DFT results

Q: What does HSE06 give for Be at the Sn position in scrutinyite-type SnO<sub>2</sub> (1 in 8)?
A: The computed HOMO-LUMO gap is 2.075 eV, the net spin magnetization integrated over the cell is 2 Bohr magnetons and the largest single-site spin moment (m<sub>max</sub>) is 0.772 Bohr magnetons.

Q: What does HSE06 give for a neutral H interstitial in Cd<sub>3</sub>Zn<sub>3</sub>S<sub>2</sub>Se<sub>4</sub> [Pm] (24-atom cell)?
A: The computed HOMO-LUMO gap is 0.000 eV.

Q: What does DD-r2SCANH give for Cl at the O position (site 3 of 3) in GeS<sub>2</sub>O<sub>8</sub> [C2/m] (1 in 24)?
A: The computed HOMO-LUMO gap is 4.175 eV, the net spin magnetization integrated over the cell is 1 Bohr magnetons and the largest single-site spin moment (m<sub>max</sub>) is 0.440 Bohr magnetons.

Task: estimate the MS-B86bl result for Cu<sub>2</sub>ZnGeTe<sub>4</sub> [I-42m].
Answer: computed HOMO-LUMO gap 0.000 eV

Q: What does mBEEF give for Se at the Te position (next to 3 Sb) in BiSb<sub>2</sub>Te<sub>3</sub> [P-3m1] (1 in 24)?
A: The computed HOMO-LUMO gap is 0.044 eV.

Q: What does HSE06 give for Pb at the Ta position in TaAs [I4<sub>1</sub>md] (1 in 18)?
A: The computed HOMO-LUMO gap is 0.000 eV.

Q: What does LDA give for Sn at the In position (site 1 of 5) in In<sub>5</sub>Ga<sub>3</sub>Te<sub>2</sub>Se<sub>6</sub> [P1] (1 in 10)?
A: The computed HOMO-LUMO gap is 0.000 eV.

Task: estimate the HSE06 result for a neutral vacancy on the Ti sublattice in AgCrTiS<sub>4</sub> [P2/m] (28-atom cell).
Answer: computed HOMO-LUMO gap 0.000 eV, net spin magnetization integrated over the cell 10 Bohr magnetons and largest single-site spin moment (m<sub>max</sub>) 3.001 Bohr magnetons